We ran PW91 on Al$_{2}$NP(11$\bar{2}$0) surface (space group P3m1, No. 156) (5.2 Å film) and found that its E$_{vac}$ − E$_{VBM}$ is 5.30 eV.
When ZnGeHfSnO$_{6}$ (space group R3, No. 146) is calculated with PBE (remark: doubtful: it includes the strain energy of another functional's geometry), the ZnGeSn$_{2}$O$_{6}$–ZnGeHf$_{2}$O$_{6}$ mixing energy (R3 endmembers as reference) is 5.252 meV/atom.